DFT results

Formula; Symmetry; Case; Method; Remark; Result
w-aluminum nitride; -; substitutional rhenium on the aluminum site, μ_tot(q = -1) = 1 μB, μ_tot(q = -2) = 0 μB, q = -1 in a metastable atomic configuration; DD-r2SCAN; "a lower electronic state was found; such barriers missed their lab check, and real ones can be far lower"; "classical thermal barrier for electron capture from the 1D configuration-coordinate model, starting charge state -1 0.04 eV; Marcus barrier height for electron trapping at the defect with charge -1 0.05 eV"
bare TiN(100); -; "Cl atom (in BCl2; bonded to B, and to Ti of the surface; one of 2 alike) of the adsorbed product of the step BCl3 → BCl2* + Cl*, coverage 0.86 per nm²"; r2SCAN on r2SCAN+rVV10 geometries; the product may have lower forms; "ground-state QTAIM charge of Cl -0.71 e; q_Bader(Cl) with the core hole (hole charge included) -0.06 e; Bader electron gain ΔN of the adsorbate in response to core ionization (overestimates the transferred charge) 0.61"
monoclinic gallium oxide; -; substitutional zinc on the gallium site, 4-fold O-coordinated Ga site, mean distance 1.84 Å, total magnetic moment 1 μB for q = 0 and 0 μB for q = -1, metastable configuration for q = -1; DD-r2SCAN; such values missed their lab check; emission FWHM at 0 K for electron capture in charge state 0 0.59 eV
H-terminated Ge(100)-(2×1), one H per dimer atom; -; etch step (*Ge)2(*GeH)GeI + I(g) → (*Ge)2GeI2 + *GeH• (I• breaking the Ge-Ge dimer bond), 1.28 nm² supercell; rev-vdW-DF2//r2SCAN+rVV10; "not checked against measurements; the radical is already chemically bound; without the halogen atom's spin-orbit coupling"; adsorption energy before reaction (negative if bound) -1.07 eV
acetylacetonate adsorbed on Ir(100); -; 1.86 nm² cell, acac: acetylacetonate; RPBE//rev-vdW-DF2; "not checked against measurements; at best metastable in rev-vdW-DF2; lies above a mixture of thinner and denser layers in rev-vdW-DF2"; average formation energy per adsorbate at a coverage of 3.8 nm⁻², relative to gas-phase CH₄, H₂O and H₂ 7.23 eV
atomic N adsorbed on fluorinated rutile GeO2(110), with 5.6 terminal F and 5.6 bridging F per nm²; -; coverage 0.93 per nm²; ωB97M-V//r2SCAN+rVV10; "not checked against measurements; depends on the slab's thickness; at best metastable, as a reacted form is lower in r2SCAN+rVV10"; "adsorption energy, negative when adsorption is favourable -0.08 eV; adsorption energy relative to ½ N₂ 4.93 eV"
tetragonal Ru₂Al₃; I4/mmm, No. 139; vacancy-mediated calcium diffusion, occupying the Al lattice site, associated with a missing Al atom; PBEsol on r2SCAN geometries; not checked against measurements; E_b(solute–vacancy), with E_b > 0 for attraction 0.62 eV
the aqueous cleavage of the Si-O bond of Si(OH)2F-OSi(OH)3 (a cluster model of SiO2) by HF2⁻; -; 4 further explicit waters, etchant at 1 mol/L, associative path; ωB97M-V/C-PCM//B3LYP-D4; "this method missed its lab check; the vibrations don't confirm a saddle"; "activation free energy at 25 °C (largest rise from the reactants or any earlier minimum) 28.6 kJ/mol; log10 of the per-bond transition state theory rate in s⁻¹ at 25 °C in 1 M etchant 7.8"
reaction of Rh(CH₂CHCH₂)(CO)₂ vapor with 4 equiv of O₂ gas yielding solid rhodium, 5 equiv of CO₂ gas and 5/2 equiv of H₂ gas; -; -; r2SCAN+rVV10//rev-vdW-DF2; this method missed its lab check, putting depositions too far uphill; "electronic contribution to the reaction energy -16.86 eV; reaction free energy at 200 °C with each gas at 1 bar -18.18 eV; reaction free energy at 300 °C with each gas at 1 bar -18.40 eV; reaction free energy at 400 °C with each gas at 1 bar -18.62 eV"
bare InAs(110); -; band of the symmetric N-C stretch of CH3 bonded to N (one mode per cell) at the reacting site after the step SiMe3(NMe2) → SiMe3* + NMe2*, 1.6 nm² surface cell; r2SCAN+rVV10; the product may have lower forms; "harmonic frequency 960 1/cm; harmonic frequency ω of the deuterated analog (D for H) 832 1/cm"
slab model of the orthorhombic Pca21 HfO₂ (001) surface (free-standing, 4 cation layers); -; polar c axis, 1 O²⁻ moved from the negative face to the positive face per 1×2 surface supercell of 52 Å²; r2SCAN+rVV10; "not checked against measurements; it may have no barrier to the lower form; only metastable"; "average net cation charge from Bader analysis in cation layer 1, counted from the face with positive bound charge 2.57 e; average net cation charge from Bader analysis in cation layer 2, counted from the face with positive bound charge 2.64 e; average net cation charge from Bader analysis in cation layer 3, counted from the face with positive bound charge 2.66 e; average net cation charge from Bader analysis in cation layer 4, counted from the face with positive bound charge 2.58 e"
m-zirconia; -; strontium–niobium complex (Sr_Zr–Nb_Zr), charge 0, spin 1/2, about C1 symmetry, nucleus: Zr with 7 O at 2.03 to 2.25 Å, 3.12 Å from the atom with the most spin; DFT-HSE06; "this charge is never the stable one; the isotropic part lacks core polarization"; ⁹¹Zr dipolar hyperfine term T (A∥ = a_iso + 2T) 0.19 MHz